Computed values

## Fe2TaGe (space group Fm-3m)
DFT-r2SCAN results
states at Fermi level with spin-orbit coupling: 0.26 per eV per atom